H-passivated Ge(001)-(2×1), reaction SiH3CH3(g) + H* → SiH2CH3* + H2(g) (exchange with a surface group; the two bonds swap partners) at a surface Ge atom, A = 2.56 nm² per surface cell by rev-vdW-DF2//r²SCAN+rVV10 (remark: not checked against measurements) -> reactant adsorption energy (negative if bound) -0.24 eV, reaction energy with both reactants and products at infinite separation -0.37 eV, reaction energy ΔE, separated reactants → adsorbed products (before desorption) -0.41 eV, E_des (product) 0.04 eV
perovskite (SrZrO3)_8 containing 1 Zr-site Ta and 1 O-site N, stress-free P1 cell, most stable ordering found, pseudocubic frame with a ≤ b ≤ c by r²SCAN+rVV10 (remark: not checked against measurements; includes local shifts around the defects) -> polar displacement parallel to a averaged over zirconium sites 0.002 Å, average b-axis polar displacement of zirconium atoms 0.003 Å, average Zr polar off-centering along c 0.012 Å
gaseous Sn(vinyl)3, name: trivinyltin by binary-encounter-Bethe (BEB) theory on Hartree-Fock orbitals with an ωB97M-V threshold (remark: this method missed its lab check) -> peak total electron-impact ionisation cross-section 18.8 Å²
a-In–Ga–Zn–O with cation ratio In:Ga:Zn = 1:4:1, O atom (bonded to 3 Ga at 1.87 to 1.99 Å), quenched structure 3, no defects by DFT (r2SCAN) (remark: such values missed their lab check; a learned potential made the glass) -> electric quadrupole coupling constant C_Q of the O-17 nucleus 6.14 MHz, asymmetry parameter of the nuclear quadrupole interaction 0.27
V2N (P-31m), K migration by the vacancy mechanism, on V's site, paired with a vacancy of V by DFT (r2SCAN) -> net atomic charge of K from Bader analysis, lowest-energy state 0.58 e, m_K, lowest-energy state 0 μ_B, relaxation volume Ω_rel of the lowest-energy state 3.9 Å3, shortest K-N distance in the lowest-energy state 2.48 Å, shortest K-V distance in the lowest-energy state 2.57 Å
a-In–Ga–Zn–O with cation ratio In:Ga:Zn = 3:2:1, O atom (bonded to 3 In and 1 Zn; 2.78 Å from the defect) at an O vacancy with one H 3.5 Å away (charge -1; as H on metal; the missing O was bonded to 1 Ga and 3 Zn; the metals nearest to the vacant site are Zn at 1.5 Å, Ga at 1.7 Å, Zn at 2.0 Å, In at 3.3 Å and Ga at 3.5 Å) by HSE06 on r²SCAN geometries (remark: such values missed their lab check; a learned potential made the glass; metals trap two of the electrons, and in HSE06 such forms are almost never as stable as charge +1; the sign means little, as η is near 1) -> electric quadrupole coupling constant C_Q of the O-17 nucleus -1.78 MHz
AlH(CH3)2 adsorbed on Al/Ru-terminated RuAl(110) by detailed balance with unit sticking on rev-vdW-DF2 (remark: this method missed its lab check on binding energies; some starts fell apart, so it may be short-lived) -> log10 of the desorption rate constant in s⁻¹ at 200 °C -11.5, log10 of the desorption rate constant in s⁻¹ at 300 °C -6.5, log10 of the desorption rate constant in s⁻¹ at 400 °C -3.0
baddeleyite-type HfO2, lutetium-lutetium pair (Lu_Hf–Lu_Hf), charge -1, spin 1/2, about C1 symmetry, nucleus: O with 3 Hf at 2.05 to 2.15 Å, 2.68 Å from the atom with the most spin by hybrid DFT (HSE06) (remark: this charge is never the stable one) -> site-projected net spin of p character (PAW sphere) 0.065 electrons
clean Si(001)-2×1, band of the antisymmetric Sn-H stretch of SnH3 bonded to Ge (one mode per cell) at the reacting site after the step SnH4(g) → SnH3* + H* (at neighbouring atoms of two dimers in one row (bare Ge and bare Ge)), 2.4 nm² cell by rev-vdW-DF2 (remark: not checked against measurements; the product may have lower forms) -> IR intensity per cell with the field normal to the surface 10 km/mol
amorphous-phase GeS2, one CH4 molecule by r²SCAN on r²SCAN+rVV10 geometries (remark: not checked against measurements; a learned potential made the glass; in some cells the top is approximate, as no saddle converged, or what the saddle joins is unconfirmed, or the barrier is only a lower bound for its path, or one of the path's saddles is unconfirmed, so the barrier may be too low) -> median permeation barrier over 5 cells (highest point on the lowest-barrier path through the glass, relative to the free gas) 0.88 eV, migration barrier from the lowest-energy site to the highest saddle point on the most favorable path through the glass, median across 5 simulation cells 0.90 eV
4H-SiC, vanadium at the silicon position next to chlorine at the carbon position, 4H polytype, charge -1, spin 3/2, on the hexagonal site of C and the hexagonal site of Si, about Cs symmetry, nucleus: V with 3 C at 1.99 to 2.00 Å and 1 Cl at 2.34 Å, part of the defect and with the most spin by PBEsol on HSE06 geometries -> spin density integrated over the atom's Voronoi cell 2.095 electrons
thermal ALD of Ru on Ru(10-15) from Ru(cymene)(chd), then H2O, doses: 10 Pa for 2 s then 100 Pa for 10 s, with 5 s purges, chd: 1,3-cyclohexadiene, cymene: p-cymene by a mean-field microkinetic model on r²SCAN+rVV10//rev-vdW-DF2 (worse than guessing on published processes) (remark: this model missed its lab check; every site acts as a step edge in the model; the precursor already loosens a ligand as it lands; the model has no sink for the precursor's carbon, so any that stays limits growth; unlimited, CVD-like growth from an endless supply of gas) -> net Ru loading per cycle at T = 400 °C 42 atoms/nm²
HfSiO4 (I41/amd), interstitial Au, in the lowest form on its migration path by DFT (r2SCAN) (remark: a rival form or path lies close; not checked against measurements) -> ΔV_rel (q = -1, EF = EV) 15.1 Å3, relaxation volume at charge -1, Fermi level at the bottom of the conduction band 11.1 Å3
gaseous GeH2(NH3), name: amminedihydridogermanium by binary-encounter-Bethe (BEB) theory on G0W0 levels//ωB97X-D3(BJ) (remark: not checked against measurements) -> electron energy at the ionization cross section maximum 56 eV
shorted capacitor with tetragonal (P42/nmc) ZrO2(100) meeting the terminal Ta plane of TaN(111) at both interfaces, 8-cation-layer film on the polar-phase lattice, indexed pseudocubically, 4-fold axis in the plane parallel to the polar phase's long axis, rock-salt TaN coherently strained to the film, sharp interfaces, monodomain by PBEsol on r²SCAN+rVV10 geometries (remark: not checked against measurements; an electrode reconstructed; a band edge may be pinned at the Fermi level; an electrode reconstructed in the reference capacitor) -> interface and electrostatic-field part of the energy difference from the polar capacitor -0.30 J/m^2
amorphous Ga-Zn oxide (Ga:Zn = 2:1), O vacancy holding one H (charge 0; as H on metal; the missing O was bonded to 2 Ga and 1 Zn; nearest metals Ga at 1.8 Å, Ga at 2.0 Å, Zn at 2.4 Å, Ga at 3.6 Å and Ga at 3.6 Å) by LAK on r²SCAN geometries (remark: not checked against measurements; a learned potential made the glass; it may ionize in a larger cell; this form is never the stable one in HSE06) -> rms width of the whole ESR spectrum from In, Ga and H hyperfine coupling 171.8 mT, overall ESR hyperfine broadening from In, Ga and H nuclei (standard deviation σ, single dominant nucleus excluded) 29.2 mT, spin participation ratio (as a fraction of a cell of about 170 atoms) 0.025
bare α-Al2O3(1-102) slab, ordered monolayer of the carboxylic acid C11H5F17O2 (R-COOH → RCOO* + H*, R = 1H,1H,2H,2H-perfluorodecyl, H* on a surface anion), 3.08 molecules/nm², 3 per cell by BEEF-vdW on rev-vdW-DF2 geometries (remark: not checked against measurements) -> ΔE_rxn per molecule (vs uncoated surface + gas, negative if favourable) -3.43 eV
monoclinic Al7 B1 N8 (Cm), palladium at the aluminum position (Pd_Al), ordered-alloy cell, site 4b, N coordination number 4, mean interatomic distance to these N atoms 1.90 Å by DD-RSH-CAM (remark: less sure for a partly filled d or f shell) -> acceptor ionization energy (1-/0) 2.59 eV, E_CBM - E(1-/0) 3.31 eV, E(2-/1-) - E_VBM 3.62 eV, E_CBM - E(2-/1-) 2.27 eV, E(3-/2-) - E_VBM 4.31 eV, E_CBM - E(3-/2-) 1.59 eV
monoclinic ZrO2 (P2_1/c), hafnium-aluminum pair (Hf_Zr–Al_Zr), charge -1, atom: Hf with 7 O at 2.04 to 2.25 Å, part of the defect by HSE06 ΔSCF on r²SCAN geometries (remark: such values missed their lab check, which had only other elements; the frozen core may make Hf's shifts 10 to 20% too large) -> Hf 4f core-level shift with respect to Hf_Zr in the 0 charge state -0.25 eV
clean Si0.75Ge0.25(001)-2×1, band of the scissor of PH2 bonded to Si (one mode per cell) at the reacting site after the step PH3(g) → PH2* + H* (at the two atoms of one dimer (bare Si and bare Si)), in-plane cell area of 2.4 nm² by r²SCAN+rVV10 (remark: the product may have lower forms) -> harmonic wavenumber 1074 cm⁻¹, ν̃_harm with H replaced by ²H 771 cm⁻¹
cubic W (Im-3m), Cl randomly substituted for W, 3.0 defects per 100 lattice sites by DFT (PBEsol) -> RMS atomic displacement from lattice sites 0.09 Å, ε_max, largest principal strain against the volume-matched perfect crystal, in any cell, ±2 pp 0.1 %
F-43m phase of SiGe with Cd-for-Si substitution at 6.25% of the Si positions (doping level 1.5×10²¹ cm⁻³), ordered alloy, periodic dopants in charge state q = 0, undoped lattice parameters from r2SCAN, w/o SOC by TASK on r²SCAN geometries (remark: the same calculation in HSE06 missed its lab check) -> conductivity effective mass of the undoped host with the same number of holes in the rigid-band model 0.364 m₀, unscreened plasma energy of the undoped host in the rigid-band approximation at the same hole concentration 3.33 eV
the reaction Rh(MeCp)(chd)(g) + 6 NH3(g) → Rh(s) + C6H6(g) + 6 HCN(g) + 21/2 H2(g), chd: 1,3-cyclohexadiene by CCSD(T) with measured sublimation enthalpies -> reaction enthalpy at 298 K 9.84 eV
a-In–Ga–Zn–O with cation ratio In:Ga:Zn = 1:1:2, O atom (neighbours Ga at 1.88 Å (which has 5 O), In at 2.04 Å (5 O), In at 2.18 Å (4 O); 3.87 Å from the defect) at an O vacancy with one H 3.1 Å away (charge -1; as H on metal; the missing O was bonded to 1 In, 1 Ga and 2 Zn; the metals nearest to the vacant site are In at 1.7 Å, In at 2.1 Å, Zn at 2.2 Å, Ga at 2.7 Å and Zn at 3.2 Å) by LAK ΔSCF on r²SCAN geometries (remark: not checked against measurements; a learned potential made the glass; metals trap two of the electrons, and in HSE06 such forms are almost never as stable as charge +1; includes a lasting rearrangement of the glass; without the cell's charged background, about 0.2 eV higher per unit of positive charge) -> core-electron binding energy shift ΔCEBE of O 1s from the O mean in the defect-free film -0.45 eV